PbSnZnTe3 (No. 44) / HSE / DOS within ~0.2 eV of EF: 0.068 states/eV per atom
Co4AgIr (No. 123) / PBEsol+SOC / DOS within ~0.2 eV of EF: 1.271 states/eV per atom / largest on-site spin moment: 1.741 Bohr magnetons / largest orbital moment magnitude on any atom: 0.089 Bohr magnetons
Sb2InSn (No. 123), biaxially strained by -3% in the (001) plane / r2SCAN+D3(BJ) (remark: doubtful: the k-mesh, or the interpolation on it, may be too coarse) / DOS within ~0.2 eV of EF: 0.429 states/eV per atom / average band velocity magnitude at EF: 10.06 10⁵ m/s
Sn4Si2TeSe (No. 187) / HSE / DOS within ~0.2 eV of EF: 0.349 states/eV per atom
TiV2W (No. 71), biaxially strained by -3% in the (100) plane / HSE12s / DOS within ~0.2 eV of EF: 1.019 states/eV per atom / average band velocity magnitude at EF: 3.491 10⁵ m/s / strain energy Es: 17.06 meV per atom / average in-plane stress (tensile positive): -6.274 GPa
Sc4PAsBi2 (No. 10), biaxially strained by -3% in the (010) plane / r2SCAN+rVV10 / DOS within ~0.2 eV of EF: 0.202 states/eV per atom
VMoB (Cmcm), on the lattice of TaMoB / GGA-PBEsol / DOS within ~0.2 eV of EF: 0.501 states/eV per atom
AuCuZn2 (No. 59), biaxially strained by -1.6% in the (001) plane / DFT-LDA / DOS within ~0.2 eV of EF: 0.295 states/eV per atom
RhNiP (No. 129) / GGA-PBEsol / DOS within ~0.2 eV of EF: 0.135 states/eV per atom / Hill shear modulus: 92.50 GPa / VRH-averaged elastic modulus E: 247.2 GPa / elastic stiffness coefficient c11: 325.3 GPa / elastic stiffness coefficient c12: 198.1 GPa / elastic stiffness coefficient c13: 196.1 GPa
CuAl8 (No. 139), biaxially strained by -1% in the (001) plane / HSE / DOS within ~0.2 eV of EF: 0.282 states/eV per atom / strain energy Es: 2.199 meV per atom / average in-plane stress (tensile positive): -2.090 GPa
BaRuAs (P4/nmm) / optB88-vdW / DOS within ~0.2 eV of EF: 0.752 states/eV per atom
SrMg2Pd (No. 63) / r²SCAN / DOS within ~0.2 eV of EF: 0.581 states/eV per atom